According to SevenNet-l3i5 (machine-learned potential), Hf2Sn2S7Se (Cm) has a lowest optical phonon frequency at Γ (imaginary shown as negative) of 46.17 1/cm.